Calculated properties

- Ag1 Ni2 Sn1 (#225): PBEsol bulk modulus 159 GPa
- Co1 Cu1 Fe2 (#63): BLYP electronic density of states near the Fermi level (within about 0.4 eV) 0.758 states/eV per atom, spin polarisation of the electronic states near the Fermi level -37.93 %, highest spin moment of any atom 2.566 μB